DFT results

Within r2SCAN+U with the gap of HSE06, with independent particles, double perovskite strontium magnesium molybdenum oxide (I4/m, no. 87) is found to have a film k at 193 nm of 0.82 and a 193 nm refractive index (RI) of the film of 1.33.
Ca$_3$Mn$_2$WO$_9$ (P2$_1$/c, no. 14) was studied in r2SCAN+U, where its formation enthalpy equals -2.7 eV/atom.
Within r2SCAN, Nb$_2$MoOs (F$\bar{4}$3m, no. 216) is found to have a mean atomic volume of 16 A^3/atom.
Mg$_2$SnSiAs$_4$ (I$\bar{4}$, no. 82) was studied in r2SCAN+rVV10, where its lattice thermal conductivity along the a axis at 300 K from the Boltzmann transport equation with r2SCAN equals 13.28 W/(m·K), its BTE-calculated b-direction phonon thermal conductivity κ$_{ph}$ at 300 K in r2SCAN equals 13.28 W/(m·K), its phonon thermal conductivity along the c axis at 300 K from r2SCAN Boltzmann transport calculations equals 13.38 W/(m·K), its phonon mean free path at 50% cumulative lattice thermal conductivity at 300 K (BTE, r2SCAN) equals 217.9 nm, its isotopically pure average lattice thermal conductivity at 300 K (r2SCAN, BTE) equals 13.58 W/(m·K) and its Γ$_{4ph}$/Γ$_{total}$ of heat-carrying phonons at 300 K (r2SCAN, BTE) equals 10.0 %.
Within the Bethe-Salpeter equation for an X-ray absorption spectrum (on r2SCAN's bands), Ca$_2$CuO$_2$Cl (R$\bar{3}$m, no. 166) is found to have a σ$_{abs}$ at the first Cl K-edge XAS peak (BSE) of 0.28 Mb.
Within r2SCAN+rVV10, Ag2ZnSiTe4 (I-4) is found to have a lattice thermal conductivity along the a axis at 300 K from the Boltzmann transport equation with r2SCAN of 1.15 W/(m·K), a BTE-calculated b-direction phonon thermal conductivity κ$_{ph}$ at 300 K in r2SCAN of 1.15 W/(m·K), a phonon thermal conductivity along the c axis at 300 K from r2SCAN Boltzmann transport calculations of 1.00 W/(m·K), a phonon mean free path at 50% cumulative lattice thermal conductivity at 300 K (BTE, r2SCAN) of 38.8 nm, an isotopically pure average lattice thermal conductivity at 300 K (r2SCAN, BTE) of 1.11 W/(m·K) and a r2SCAN+rVV10 four-phonon scattering fraction for heat-carrying modes at 300 K of 26.7 %.
Within r2SCAN, the (100) surface of trilithium tantalate (Li$_3$TaO$_4$) (P2/c, no. 13) is found to have a specific surface energy of 0.7 J m-2.
ZnAlON (Pmn2$_1$, no. 31) was studied in DD-RSH-CAM with spin-orbit coupling, where its calculated E$_{gap}$ equals 4.7 eV.